Simulation summary

HSE06 gives PbZn3Se2Te2 [Cm] a mean electron effective mass of 0.22 electron masses. PET-OMat-S (machine-learned potential) predicts that Al2SbAs [P4/mmm, No. 123] (-1.2% uniaxial strain along [110]) has a volume of 21.2 Å³ per atom. r²SCAN+D4 gives Rb2KCsBr4F4 [Amm2, No. 38] a hole mass (harmonic mean over directions) of 2.359 m_e, a highest zone-centre vibration of the computed cell of 288.8 cm⁻¹ and an energy of mixing from CsRbBr2F2 and KRbBr2F2 in the I4mm structure of 8.579 meV/atom. GGA-PBEsol predicts that Au2Cs3I [Immm, No. 71] (on the lattice of Cs3Au2Br) (remark: without LO-TO splitting) has a highest zone-center phonon frequency of 103 cm⁻¹. r²SCAN+rVV10 gives Mo2TaS2Se4 [P3m1, No. 156] a formation energy of -0.73 eV per atom. PET-MAD-S 1.6+D3(BJ) (machine-learned potential) predicts that Zn3Se2O [Cmc2_1, No. 36] has a shear modulus (Hill average) of 33.68 GPa, a Young's modulus (Hill average) of 89.44 GPa, a highest zone-centre vibration of the computed cell of 462.3 cm⁻¹, an energy of mixing from ZnO and ZnSe in the P63mc structure of 66.89 meV/atom, a Poisson's ratio (Hill average) of 0.328 and a longitudinal speed of sound in a polycrystal of 4.806 km/s. MACE-MPA-0 (machine-learned potential) predicts that AgCo3Ru2 [P4/mmm, No. 123] has an elastic constant C44 of 102.9 GPa, a Poisson's ratio (Hill average) of 0.264, a longitudinal speed of sound in a polycrystal of 5.400 km/s, a transverse speed of sound in a polycrystal of 3.056 km/s and an elastic Debye temperature of 429.1 K. optB88-vdW gives β-WB a density of states within about 0.2 eV of the Fermi level of 0.407 states/eV per atom and a mean Fermi velocity of 6.524 10⁵ m/s. HSE06 gives Sr4SeTe3 [Cmmm, No. 65] (on the lattice of Ba4SeTe3) a lowest optical phonon at the zone centre (negative if imaginary) of 46.28 cm⁻¹. GGA-PBEsol gives Sn2Ge3S2Se3 [R3m, No. 160] (at 2 GPa) a volume of 21.7 Å³ per atom. HSE06 predicts that Al6NbTi [Cmmm, No. 65] has a theoretical band gap of 0.00 eV. r²SCAN gives Zr2PbCaO6 [Imm2, No. 44] a mean electron effective mass of 0.58 electron masses. HLE17 predicts that SnPtS [Pca2_1, No. 29] (remark: doubtful: the gap is so narrow that the bands may be inverted) has a hole mass (harmonic mean over directions) of 0.414 m_e. r²SCAN predicts that Al2BAs3 [P3m1, No. 156] (-1% uniaxial strain along [0001]) has a lowest optical phonon at the zone centre (negative if imaginary) of 69.02 cm⁻¹, a mean lattice thermal conductivity at 300 K of 33.27 W/(m K), a lattice thermal conductivity across the c axis at 300 K of 35.04 W/(m K), a lattice thermal conductivity along the c axis at 300 K of 29.71 W/(m K) and a mean lattice thermal conductivity at 300 K with a single isotope of each element of 33.44 W/(m K). WC gives Pd2SrAs2 [I4/mmm, No. 139] (on the lattice of SrCo2As2) a density of states within about 0.2 eV of the Fermi level of 0.797 states/eV per atom. GGA-PBEsol gives In2MgSe4 [Fd-3m, No. 227] a formation energy of -0.70 eV per atom.